## YRh2Al3 in P6/mmm, hexagonal
DFT (r2SCAN) results
density: 6.10 g/cm³
cohesive energy: 5.26 eV/atom
states at Fermi level: 0.545 per eV per atom